Computed values

WC predicts that InAlCdO4 (Imma, no. 74) (remark: doubtful: it includes the strain energy of another functional's geometry) has an E_mix (ref. CdIn2O4 and CdAl2O4, both Fd-3m) of 31.73 meV atom⁻¹.